Computed values

[DFT (LDA)] Y2OS2 [P2_1/c], (001) surface plane, 10.1 Å thin film (remark: doubtful: it includes the strain energy of another functional's geometry): specific surface energy = 1.06 J/m²
[DFT-HSE06] BiSnPd2In [C2/m]: calculated E_gap = 0.00 eV